DFT results

When Ni2In-type calcium hydride (P63/mmc, no. 194) is calculated with DFT-r2SCAN, the energy of formation is -0.61 eV/atom. When CaH2 (Pnma) is measured, the formation enthalpy is -186 kJ/mol (298 K, standard heat of formation).

When Ni4GeSi3 (R3, no. 146) ((0001) in-plane biaxial strain of -2.4%) is calculated with DFT-r2SCAN, the density of states within about 0.2 eV of the Fermi level is 0.337 states/eV per atom, the energy relative to the unstrained cell is 11.88 meV/atom and the mean in-plane stress, positive in tension is -7.096 GPa.